Calculated properties

[HSE06 + SOC] LiNb3O8 (C2/c), holes: Seebeck coefficient at 300 K (doping 1e+18 per cm³) = 641 μV/K, Seebeck coefficient at 300 K (doping 1e+19 per cm³) = 443 μV/K, Seebeck coefficient at 300 K (doping 1e+20 per cm³) = 252 μV/K, Seebeck coefficient at 300 K (doping 1e+21 per cm³) = 109 μV/K
[r²SCAN] Y2GeTaN5 (Cmc2_1): energy above hull = 0.0 meV/atom, cohesive energy = 6.21 eV/atom, density = 7.66 g/cm³, formation energy with spin-orbit coupling = -1.314 eV/atom